Formula & Space group & System & Functional & Remark & Result \\
\hline
[Cu(C$_6$H$_{18}$N$_4$)(H$_2$O)]²⁺ dissolved in water & - & square pyramidal, doublet, ligand bound by 4 amine N; ligand, in any protonation state: triethylenetetramine & ωB97M-V/SMD//B3LYP-D4 with 12 explicit outer waters & - & total IAO charge on the outer water molecules 0.27 e \\
4-atom Nb cluster adsorbed on Si(111) whose top Si atoms each carry one CH$_3$ & - & not reacted with the substrate & r2SCAN+rVV10 & this method missed its lab check; may include a change of the surface itself; rests on an intact structure that is metastable against reacting with the surface & energy of the non-flat (heaped or upright) geometry referenced to the flat-lying geometry -0.07 eV \\
Ni & Fm-3m & S trapped at a vacancy, ferromagnetic, S next to 12 Ni & PBEsol on rescaled RPBE geometries & not checked against measurements & interstitial S–vacancy binding energy without zero-point correction (positive = attractive) 3.26 eV; S–vacancy binding energy (relative to interstitial S, positive for attraction, including RPBE zero-point energy) 3.32 eV \\
Y/W co-substituted Hf$_{0.5}$Zr$_{0.5}$O$_2$ (monoclinic, P21/c) with cation fractions of 12.5% and 6.25%, respectively & - & zero pressure, one Hf$_{13}$Zr$_{13}$Y$_4$W$_2$O$_{64}$ SQS & HSE06 on r2SCAN+rVV10 geometries & not checked against measurements & highest occupied state relative to that of the ferroelectric Pca2_1 phase (anion alignment) 0.03 eV; CBM position referenced to the CBM of the polar Pca21 phase, using anion alignment 0.06 eV \\
bare CoSi2(111), ending in a Si-Co-Si trilayer & - & O atom (bonded to C and Ti) of intact adsorbed Ti(OMe)4, coverage 0.91 per nm² & r2SCAN on r2SCAN+rVV10 geometries & - & atoms-in-molecules (AIM) charge on O in the ground state -1.15 e \\
α-cristobalite SiO$_2$(101) with OSiMe3 and OH coverages of 2.4 and 2.4 nm⁻² & - & C atom (in a molecule with no bond to the surface; bonded to H and 2 N; C-N 1.32 to 1.35 Å) of intact adsorbed 1,2,4-triazole, at a coverage of 0.61/nm² & PBEsol ΔSCF on r2SCAN+rVV10 geometries & its lab check passed, but had no case like this; one of several forms of this termination & C 1s BE (vs. E$_{vac}$ of the adsorbate-free surface, one-point calibration to experiment) 291.21 eV \\
amorphous In$_3$GaZn$_2$O$_8$ capped with amorphous HfO$_2$ & - & O atom (bonded to 2 Hf at 2.08 to 2.10 Å and 1 In at 2.13 Å; 1.9 Å from the defect's centre; 0.9 Å into the amorphous HfO2 from the interface) at an O vacancy (charge +2; 0.7 Å into the amorphous In3GaZn2O8 from the interface) in a stack & PBEsol ΔSCF on HSE06 geometries & atoms' shifts narrowly missed their lab check; one small model of the interface & O 1s core-level shift with respect to the mean binding energy in the interior of a-HfO$_2$ without the defect 0.87 eV; initial-state term of the O 1s XPS chemical shift, measured from the mean peak position within the amorphous HfO$_2$ layer of the model without the defect 1.02 eV; O 1s final-state shift, referenced to the mean peak position in the interior of the pristine amorphous HfO$_2$ -0.15 eV \\
one Cd atom on free-standing monolayer 1H-MoSe2 with two Se vacancies, one in each face and as close as they can be & - & - & r2SCAN+rVV10 & this method missed its lab check & depth of the deepest binding site below the free-atom energy (positive if bound) 0.53 eV; saddle-point energy for passing through, measured from the free-atom limit 1.50 eV; adsorption energy at the most stable site relative to bulk Cd, negative if more stable than the bulk 0.80 eV; formation energy of the pass-through transition state, referenced to bulk Cd 2.83 eV; lowest-energy-site energy with respect to an adatom on the pristine monolayer -0.28 eV; energy difference between the penetration transition state and an adatom on the pristine sheet, positive if the transition state is higher 1.75 eV \\
non-crystalline In-Ga oxide of metal composition In:Ga = 1:5 & - & O atom (bonded to 1 In and 2 Ga; 2.46 Å from the defect) at an O vacancy holding one H (charge -1; as H on metal; the missing O was bonded to 1 In and 2 Ga; nearest metals Ga at 1.4 Å, Ga at 1.6 Å, In at 2.4 Å, Ga at 2.8 Å and Ga at 3.4 Å) & DFT (r2SCAN) & not checked against measurements; a learned potential made the glass; metals trap two of the electrons, and in HSE06 such forms are almost never as stable as charge +1; without the cell's charged background, about 0.2 eV higher per unit of positive charge; with the core hole its sign may differ & initial-state contribution to the O 1s binding energy shift from the average over O atoms in the defect-free film -0.59 eV; ΔE$_B$(O 1s, initial state) with respect to the same site in the defect-free cell -0.13 eV \\
hydroxyl-terminated beta-Ga$_2$O$_3$ (010) surface carrying 5.8 OH/nm² at terminal sites and 5.8 OH/nm² at bridging sites & - & surface Ga atom (bonded to 4 O, and to 2 O of the adsorbate; 1.9 Å below the adsorbate-free surface's top heavy atom) beside the adsorbed product of the step OH* + CF3COOH → O2CCF3* + H2O, at a coverage of 0.73/nm² & r2SCAN+rVV10 & the product may have lower forms & min. Ga-O bond distance 1.90 angstrom; longest Ga–O bond 1.97 angstrom; shortest Ga(surface)–O(adsorbate) bond length 2.07 angstrom; longest surface–adsorbate Ga–O bond 2.17 angstrom \\
third intermediate in the aqueous cleavage of the Ti-O bond of Ti(OSiH3)2(OH)-OSiH3 (a cluster model of a silicate of Ti) by HF2⁻ & - & 3 further explicit waters, etchant at 1 mol/L, a path on which the metal first binds the new group; at this point: with the bond whole and a new group other than water on the metal & ωB97M-V/SMD//B3LYP-D4 & - & Ti-O Wiberg bond order (bond to the leaving group) 0.25; IAO partial charge of the central Ti 1.52 e; IAO-derived partial atomic charge on the O being displaced -0.87 e \\
hydroxylated α-Al$_2$O$_3$(1-102) (4.1 terminal OH/nm², 4.1 bridging OH/nm²) & - & C atom (bonded to H and 2 C; one of 5 alike) of intact adsorbed aniline, at a coverage of 0.82/nm² & r2SCAN ΔSCF on r2SCAN+rVV10 geometries & - & C 1s BE (vs. E$_{vac}$ of the adsorbate-free surface, one-point calibration to experiment) 289.69 eV \\
hexagonal AlN & P6$_3$mc & (0001) cleavage, wurtzite, asymmetric cut between planes 1.90 Å apart, Al outermost on one half, N on the other & DFT (r2SCAN) & on a k-mesh that may miss the band edges & computed band gap at a rigid opening of 0.15 Å 4.81 eV; computed band gap at a rigid opening of 0.3 Å 4.26 eV; computed band gap at a rigid opening of 0.45 Å 3.63 eV; computed band gap at a rigid opening of 0.6 Å 2.98 eV; computed band gap at a rigid opening of 0.8 Å 2.17 eV; computed band gap at a rigid opening of 1.05 Å 1.31 eV \\
HfO2 & Pca21 & Sr on Hf's site, net spin 2 μB at charge +2 and 1 μB at charge +1, in a metastable form at charge +1 & HISS & the same atoms are lower as another defect & ΔQ (+2/+1) 4.15 amu^½ Å; largest shift in atomic position between the relaxed +2 and +1 charge states 0.16 angstrom \\
cubic Mo$_3$Al & Pm-3n & Zr in solid solution, Δμ$_i$ ≤ 0 and vacancy E$_f$ ≥ 0 as the only bounds on the rich limits, no limits from other compounds & PBEsol on r2SCAN geometries & the same calculation in r2SCAN missed its lab check; this route is in doubt & Mo-rich equilibrium activation enthalpy of diffusion via V_Mo, with its most stable site as the zero of energy 6.65 eV; Q (V_Mo mechanism, equilibrium, Al-rich, from the most stable site) 6.33 eV \\
Cu3Al & Pmmn & free-standing 0.47 nm diameter [100] nanowire, with the a axis shorter than b, 6 atoms per repeat, as Al2Cu4, 300 K, current along the wire & PBEsol on rescaled r2SCAN geometries & not checked against measurements & ballistic conductance G$_b$ with E$_F$ shifted by -0.2 eV 3.97 G₀; ballistic conductance G$_b$ with E$_F$ shifted by -0.1 eV 4.00 G₀; ballistic conductance G$_b$ with E$_F$ shifted by +0.1 eV 4.78 G₀; ballistic conductance G$_b$ with E$_F$ shifted by +0.2 eV 4.42 G₀ \\
wurtzite Al$_{0.67}$Sc$_{0.33}$N(0001) thin-film capacitor with its top and bottom Mo(110) electrodes shorted together & - & 8 cation planes thick, ordered alloy with zigzag chains of the rarer cation, bcc Mo strained to fit the film, single domain, with Mg in place of all the outermost cations at its top interface, at the top electrode & PBEsol with a finer k-mesh on r2SCAN+rVV10 geometries & the same calculation in r2SCAN+rVV10 missed its lab check; an interface reacted; includes any change in the interface's bonding & change in electron Schottky barrier height on polarization reversal (P away from minus toward the electrode) 0.54 eV \\
reaction H2O* + O* → 2 OH* on Al/Cu-terminated η2-CuAl(001) (axes b < c < a) & - & - & optB88-vdW//rev-vdW-DF2 & the same calculation in rev-vdW-DF2 missed its lab check & E$_a$ relative to separately adsorbed reactants 0.20 eV \\
β-Si$_3$N$_4$(0001) functionalized with NH$_2$ at 6.0/nm² and NH at 6.0/nm² & - & band of the Si-N stretch of NH2 bonded to Si (3 modes per cell) at the reacting site before the step N-H* + SiPh(OMe)3 → N-SiPh(OMe)2* + MeOH, slab model with a cell area of 1.5 nm² & r2SCAN+rVV10 & - & average length of the stretching bonds 1.728 angstrom; axial component of the bond's Cartesian interatomic force constant 20.2 eV/Å² \\
NbSi2 & P6222 & dissolved Cr, rich limits set by the pure elements or spontaneous vacancies, ignoring other compounds & optB86b-vdW on r2SCAN geometries & the same calculation in r2SCAN missed its lab check; this route is in doubt & Nb-rich equilibrium activation enthalpy of diffusion via V_Nb, with its most stable site as the zero of energy 8.21 eV; Q (V_Nb mechanism, equilibrium, Si-rich, from the most stable site) 6.54 eV \\
amorphous In-Ga-Zn oxide (In:Ga:Zn = 1:3:6) & - & O atom (bonded to 1 In, 1 Ga and 2 Zn; 2.86 Å from the defect) at an O vacancy (charge +2; the missing O was bonded to 1 Ga and 2 Zn; nearest metals Zn at 1.8 Å, Ga at 2.4 Å, Zn at 2.5 Å, Zn at 2.7 Å and Ga at 2.8 Å) & DFT (r2SCAN) & such values missed their lab check; a learned potential made the glass; includes a lasting rearrangement of the glass & ¹⁷O quadrupolar coupling constant C_Q 4.58 MHz; EFG asymmetry parameter η 0.12 \\
Pca2₁ ZrO$_2$ with 6.25% Sr on cation sites, compensated by vacancies on 3.12% of O sites & - & (111) thin film, in-plane biaxial strain -2%, one Zr$_{30}$Sr$_2$O$_{62}$ quasirandom supercell, homogeneous ferroelectric switching along the Pbcm path in which O²⁻ penetrates the cation planes & DFT (LDA) & not checked against measurements & energy barrier to polarisation reversal, ΔE$_b$ 119.1 meV per formula unit; ΔE(reversed − initial), same dopant site occupancy 7.4 meV per formula unit; ferroelectric polarization P$_s$ along c, half of the total reversal 2P_s 69.2 μC cm⁻² \\
hydroxylated anatase TiO2(001), with 4.7 terminal OH per nm² & - & O atom (in Br2HOTi; bonded to H and Ti, and to Ti of the surface) of the adsorbed product of the step O-TiBr3* + H2O → O-TiBr2(OH)* + HBr (earlier: TiBr4 binds at O-H and loses Br as HBr), coverage 0.78 per nm² & r2SCAN ΔSCF on r2SCAN+rVV10 geometries & not checked against measurements; the real surface's full reconstruction is left out; the product may have lower forms & O 1s XPS peak shift in binding energy, referenced to O with 2 bonded H neighbours in H$_2$O vapour -2.61 eV; initial-state component of the O 1s binding energy shift with respect to O coordinated by 2 H atoms in gaseous H$_2$O 1.04 eV; O 1s BE shift due to final-state effects, referenced to O with 2 bonded H neighbors in H$_2$O vapor -3.65 eV \\
InGaZnO$_4$ (amorphous, low density, 4.75 g/cm³) & - & 16 O atoms (those within 4 Å of the defect) at an O vacancy with one H 4.3 Å away (charge +1; as H on metal; the missing O was bonded to 2 In and 1 Ga; the metals nearest to the vacant site are Ga at 1.9 Å, In at 2.4 Å, In at 2.9 Å, Zn at 3.3 Å and Zn at 4.0 Å) & DFT (r2SCAN) & not checked against measurements; a learned potential made the glass; without the cell's charged background, about 0.2 eV higher per unit of positive charge & average O 1s XPS binding-energy shift (initial-state approximation, referenced to the same atoms without the defect) 0.14 eV \\
hydroxylated w-ZnO(0001) with a bridging OH coverage of 5.6 nm⁻² & - & C atom (in C9H21O3Ti; bonded to H, O and 2 C; C-O 1.43 Å, C-C 1.52 Å) of the adsorbed product of the step O-H* + Ti(OiPr)4 → O-Ti(OiPr)3* + iPrOH, at a coverage of 0.92/nm² & PBEsol ΔSCF on r2SCAN+rVV10 geometries & its lab check passed, but had no case like this; the slab has an unscreened polarization field; the slab's own field lowers the top's lines by roughly 0.2 eV against the substrate's; the product may have lower forms & C 1s BE (vs. E$_{vac}$ of the adsorbate-free surface, one-point calibration to experiment) 289.39 eV \\
bixbyite In$_2$O$_3$ & - & Ir on the In site, In site with O coordination number 6 and average bond distance 2.18 Å, supercell moment 1 μB for charge +1, 0 μB for charge 0 & HISS & the host also self-traps holes; such values missed their lab check & E$_{em}$^vert (h⁺ capture, initial q = 0) 1.76 eV; vertical optical transition energy for hole ionization at q = +1 3.37 eV \\
cubic RhAl & Pm-3m & Au diffusion by exchange with a vacancy, Al-site species + V_Al pair, chemical-potential range cut off by elemental precipitation or spontaneous vacancies, stability against other compounds not imposed & PBEsol on r2SCAN geometries & the same calculation in r2SCAN missed its lab check; diffusion in real samples may be far faster & Q with thermal equilibrium vacancies (Rh-rich limit) 2.84 eV; Q with thermal equilibrium vacancies (Al-rich limit) 4.78 eV \\
non-crystalline In–Ga–Zn oxide with [In]:[Ga]:[Zn] = 10:1:1 & - & In atom (with a share of the trapped electrons; neighbours O at 2.14, 2.24, 2.24, 2.32 and 2.35 Å; nearest metal In at 2.93 Å; 2.67 Å from the defect) at interstitial H (charge -1; as a hydroxyl; nearest metals In at 2.5 Å, In at 2.7 Å, In at 2.8 Å, Ga at 2.8 Å and Ga at 2.9 Å) & HSE06 ΔSCF on r2SCAN geometries & not checked against measurements; a learned potential made the glass; it may ionize in a larger cell; metals trap two of the electrons, and in HSE06 such forms are almost never as stable as charge +1; without the cell's charged background, about 0.2 eV higher per unit of positive charge & In 3d XPS binding energy shift vs. the mean over In atoms in the defect-free film -0.59 eV \\
LaLuO$_3$ in its perovskite form & - & coherently strained (110) film, biaxial ε$_∥$ = 0%, P-1 symmetry, referred to pseudocubic axes with b ≥ a & r2SCAN+rVV10 & this method missed its lab check; r2SCAN+rVV10 missed a lab check of how strain shifts anatase's soft mode & frequency of the a-polarised soft phonon 128 cm⁻¹; ω$_{soft}$ (E ∥ b) 90 cm⁻¹; ω$_{soft}$ (E ∥ c) 128 cm⁻¹; fraction of the a-axis ionic permittivity due to the soft mode 0.20; fraction of the b-axis ionic permittivity due to the soft mode 0.41; fraction of the c-axis ionic permittivity due to the soft mode 0.19 \\
Ga-site W with added H close to the a-HfO$_2$/a-InGaZnO$_4$ interface & - & 2.8 Å deep in a-InGaZnO$_4$, measured from interface 1 & hybrid DFT (HSE06) & one site in one model; includes a wider rearrangement of the stack; an unsure charge correction; its depth differs with its charge; not checked against measurements & binding energy relative to interstitial H 5.8 Å into amorphous InGaZnO$_4$, bound positive, Fermi level at the amorphous InGaZnO$_4$ valence band edge -0.30 eV; hydrogen binding energy with respect to interstitial H 5.8 Å into amorphous InGaZnO$_4$ (positive = bound), Fermi level in the middle of the amorphous InGaZnO$_4$ band gap -0.30 eV; binding energy relative to interstitial H 5.8 Å into amorphous InGaZnO$_4$, bound positive, Fermi level at the amorphous InGaZnO$_4$ conduction band edge -0.30 eV \\
Mn substituting for Co at the coincidence interface of Si-terminated CoSi$_2$(111) with Si-terminated 3C-SiC(111) & - & areal solute density 1/1.10 nm⁻², commensurate 9:13 surface cells, θ = 13.9°, ε(SiC) = 1.5%, 1.5% & RPBE & the same calculation in r2SCAN missed its lab check; an idealized interface, with no sites tried inside the SiC; includes a transfer of charge that parted faces wouldn't have & Rice-Wang embrittlement energy per solute atom, signed negative for embrittlers and positive for cohesion enhancers, solute ending up on the SiC fracture surface 0.65 eV \\
nitrogen vacancy with an added hydrogen atom near the interface of Si$_3$N$_4$ deposited on the polar faces of GaN & - & depth 6.0 Å in the GaN, N-polar (000-1) face against Si$_3$N$_4$, interface 2 & hybrid DFT (HSE06) & one site in one model; the passivant doesn't stay bonded at the defect & net spin moment, q = +2 0.00 μ_B; IAO atomic charge of H for the defect in charge state +2 -0.17 e \\